crystal; space group; method; refractive index at 589 nm with excitons
MgSc2SnO6; R3; G0W0+BSE; 2.068